{"formula": "MnFe3", "sg": "Pmmn", "xc": "SevenNet-0 (machine-learned potential)", "bulk modulus B [GPa]": 131}
{"formula": "ZrSe2 (zirconium selenide)", "sg": "R-3m", "xc": "vdW-DF2", "bulk modulus B [GPa]": 27}
{"formula": "Hf-Pd compound HfPd8", "sg": "I4/mmm", "xc": "hybrid DFT (HSE06)", "mean density of states in a window of roughly ±0.2 eV centred on E_F [states/eV per atom]": 0.603, "G_Hill [GPa]": 46.44, "Hill Young's modulus E_H [GPa]": 127.9, "second-order elastic constant C11 [GPa]": 283.6, "second-order elastic constant C12 [GPa]": 93.07, "second-order elastic constant C13 [GPa]": 152.4}
{"formula": "WPtS2Se2", "sg": "Pm", "xc": "OFR2", "mean density of states in a window of roughly ±0.2 eV centred on E_F [states/eV per atom]": 0.607}
{"formula": "PSF3", "sg": "Pmn21", "case": "at 4 GPa", "xc": "HSE06+D3", "volume per atom [A^3/atom]": 15.3}
{"formula": "Rb-Al-Pb-Sn compound Rb2Al2PbSn", "sg": "P4mm", "xc": "DFT (r2SCAN)", "crystallographic density D_x [g/cm³]": 4.624, "nearest-neighbor distance averaged over all atoms [Å]": 3.114, "lattice parameter a [Å]": 4.678, "lattice parameter c [Å]": 9.039, "average Al-site bond length (12 nearest neighbors) [Å]": 3.361}
{"formula": "Pb3ZnS4", "sg": "R-3m", "xc": "DFT-PBEsol", "lowest zone-center optical phonon frequency (negative if imaginary) [1/cm]": 40.93}
{"formula": "GeF4", "sg": "C2/c", "xc": "B3LYP", "computed energy gap [eV]": 8.40}
{"formula": "Sc4As2Se3", "sg": "C2/m", "xc": "DFT (r2SCAN)", "heat of formation [eV atom⁻¹]": -1.65}
{"formula": "RuNi5Si6 (ruthenium nickel silicide)", "sg": "Pmm2", "xc": "mBEEF", "mean density of states in a window of roughly ±0.4 eV centred on E_F [states/eV per atom]": 0.255}
{"formula": "BaTaO3 (barium tantalum oxide)", "sg": "Pm-3m", "xc": "SevenNet-0 (machine-learned potential)", "volume per atom [A^3/atom]": 14.2}
{"formula": "Fe3IrN (iron iridium nitride)", "sg": "Pm-3m", "xc": "LDA (VWN)", "mean density of states in a window of roughly ±0.2 eV centred on E_F [states/eV per atom]": 1.196, "spin polarisation near the Fermi level [%]": -5.85, "largest atomic spin magnetic moment [μ_B]": 1.966}